Computed values

Calculations on MgZnRhO$_{4}$ [Imma, #74] with r²SCAN yield a mean Rh spin moment together with the spin it induces in its surroundings of 0.94 μB.